DFT results

We ran ωB97M-V/C-PCM//B3LYP-D4 on the aqueous cleavage of the Si-O bond of Si(OH)2-O in the ring Si(OH)2O(SiH2O) (a cluster model of strained SiO2) by HF with HCl (3 additional explicit water molecules, 1 M preassociated etchant, associative pathway) (remark: this method missed its lab check) and found that its G(reactant complex) − G(separated reactants) at 25 °C is 14.2 kJ/mol, its activation free energy from the separated reactants to the first transition state (Si–F bond formation) at 25 °C is 29.9 kJ/mol and its Gibbs free energy of the product complex relative to the separated reactants at 25 °C is -111.7 kJ/mol.

We ran PBE0-D3(BJ)/SMD//B3LYP-D4 on the wet-etch step in which H3PO4 in water breaks the Si-O bond of the SiO2 cluster model Si(OH)3-OSiH3 (1 M etchant, 2 more waters treated explicitly, associative channel) (remark: this method missed its lab check) and found that its G(reactant complex) − G(separated reactants) at 25 °C is 11.1 kJ/mol, its free energy of intermediate 1 (adduct) at 25 °C with respect to the separated reactants is 34.3 kJ/mol, its free energy of the hydrogen-transfer transition state TS2 with respect to the isolated reactants at 25 °C is 62.4 kJ/mol, its free energy at 25 °C of the third activated complex (cleavage of the Si-O bond) with the separated reactants taken as zero is 62.1 kJ/mol and its Gibbs free energy of the product complex relative to the separated reactants at 25 °C is 15.3 kJ/mol.

We ran r2SCAN-D4/SMD//B3LYP-D4 on the aqueous cleavage of the Sn-O bond of Sn(OH)3-OGa(OH)2(H2O) (a cluster model of an oxide of In, Ga, Zn or Sn, such as IGZO or ITO) by HF with H3O⁺ (3 extra explicit H2O, [preassociated etchant] = 1 M, via initial coordination of the entering group to the metal) (remark: this method missed its lab check; includes the metal's uptake of water; the metal may hold too few waters; forms with a further bridge, which can be much lower, were left out) and found that its G(reactant complex) − G(separated reactants) at 25 °C is -115.4 kJ/mol, its activation free energy from the separated reactants to the first transition state (Sn–F bond formation) at 25 °C is -84.6 kJ/mol, its Gibbs free energy of the first intermediate (bond intact, new non-water ligand on the metal) relative to the separated reactants at 25 °C is -134.9 kJ/mol, its Gibbs energy ΔG at 25 °C of transition state 2 (2 hydrogen transfers) referenced to infinitely separated reactants is -90.3 kJ/mol, its relative free energy of the bond-intact second intermediate bearing a new non-aqua ligand on the metal (25 °C, sum of isolated reactants set to zero) is -92.3 kJ/mol and its free energy at 25 °C of the third activated complex (cleavage of the Sn-O bond) with the separated reactants taken as zero is -76.3 kJ/mol.

We ran ωB97M-V/C-PCM//B3LYP-D4 on the HF2⁻ etching of the Si-H bond of the SiH2(CH3)-H cluster (model for H-rich SiC or SiCO) in water (1 M etchant, 3 more waters treated explicitly, associative channel) (remark: this method missed its lab check) and found that its G(reactant complex) − G(separated reactants) at 25 °C is 33.1 kJ/mol, its activation free energy from the separated reactants to the first transition state (Si–F bond formation) at 25 °C is 79.2 kJ/mol, its ΔG(separated reactants → intermediate adduct) at 25 °C is 73.0 kJ/mol and its Gibbs free energy of the product complex relative to the separated reactants at 25 °C is -54.1 kJ/mol.

We ran ωB97M-V/C-PCM//B3LYP-D4 on the aqueous cleavage of the Si-O bond of Si(OH)2-O in the ring Si(OH)2O(SiH2O)2 (a cluster model of strained SiO2) by OH⁻ with N(CH3)4⁺ (3 additional explicit water molecules, 1 M preassociated etchant, associative pathway) (remark: this method missed its lab check) and found that its G(reactant complex) − G(separated reactants) at 25 °C is -33.5 kJ/mol, its G_rel of the 1st TS (Si–O formation with 2-fold H transfer, 25 °C, separated reactants as reference) is 24.2 kJ/mol, its ΔG(separated reactants → intermediate adduct) at 25 °C is -17.2 kJ/mol, its G(TS2) − G(separated reactants) for the Si–O bond-breaking step at 25 °C is 1.5 kJ/mol and its Gibbs free energy of the product complex relative to the separated reactants at 25 °C is -41.1 kJ/mol.

We ran ωB97M-V/SMD//B3LYP-D4 on the oxidation of the Si–Ge bond in the SiGe cluster model SiF3-Ge(SiH3)3 by HO2⁻ in water (stepwise oxidative pathway, 1 M etchant, 3 added explicit waters) (remark: this method missed its lab check) and found that its G(reactant complex) − G(separated reactants) at 25 °C is 16.4 kJ/mol, its ΔG(separated reactants → intermediate adduct) at 25 °C is -60.2 kJ/mol, its Gibbs free energy of TS2 (Ge–O bond formation, Si–Ge and O–O bond cleavage, H transfer) relative to the separated reactants at 25 °C is -20.6 kJ/mol and its Gibbs free energy of the product complex relative to the separated reactants at 25 °C is -509.2 kJ/mol.

We ran PBE0-D3(BJ)/SMD//B3LYP-D4 on acid hydrolysis of the Si–N bond in the silicon nitride cluster model SiF3-N(SiH3)2 by H3O⁺ in aqueous solution (1 M etchant, 2 more waters treated explicitly, associative channel) (remark: this method missed its lab check) and found that its G(reactant complex) − G(separated reactants) at 25 °C is 35.7 kJ/mol, its activation free energy from the separated reactants to the first transition state (Si–O bond formation) at 25 °C is 67.1 kJ/mol, its free energy of intermediate 1 (adduct) at 25 °C with respect to the separated reactants is 64.3 kJ/mol, its free energy of the hydrogen-transfer transition state TS2 with respect to the isolated reactants at 25 °C is 71.9 kJ/mol, its free energy of intermediate 2 (an adduct) with respect to the isolated reactants at 25 °C is 41.1 kJ/mol and its G(INT3, adduct) − G(separated reactants) at 25 °C is 34.6 kJ/mol.

We ran LC-ωPBE-D3(BJ)/SMD//B3LYP-D4 on the aqueous cleavage of the Si-N bond of Si(NH2)F2-NHSiH3 (a cluster model of silicon nitride) by F⁻ with NH4⁺ (3 further explicit waters, etchant at 1 mol/L, its parts already together, associative path) (remark: this method missed its lab check) and found that its G(reactant complex) − G(separated reactants) at 25 °C is 25.6 kJ/mol, its free energy of intermediate 1 (adduct) at 25 °C with respect to the separated reactants is -2.6 kJ/mol, its free energy of the hydrogen-transfer transition state TS2 with respect to the isolated reactants at 25 °C is 7.6 kJ/mol, its free energy of intermediate 2 (an adduct) with respect to the isolated reactants at 25 °C is -10.6 kJ/mol, its Gibbs free energy of TS3 (Si–O bond formation with H transfer) relative to the separated reactants at 25 °C is 20.5 kJ/mol and its G(INT3, adduct) − G(separated reactants) at 25 °C is -25.6 kJ/mol.